compound & system & theory & remark & shortest bond from adsorbate Zr to surface O [Å] & shortest bond from adsorbate N to surface In [Å] & largest adsorption-induced change in Zr-N bond length [Å] & largest adsorption-induced change in C-N bond length [Å] & largest adsorption-induced change in C-H bond length [Å] \\
\hline
Zr(NMe2)4 adsorbed on hydroxylated bixbyite In2O3(111), with 3.4 bridging OH per nm² & molecular adsorption, coverage 0.56 nm⁻² & r2SCAN+rVV10 & at best metastable, as a reacted form is lower in r2SCAN+rVV10; a bond of the surface opens & 2.27 & 2.31 & 0.214 & 0.022 & -0.011 \\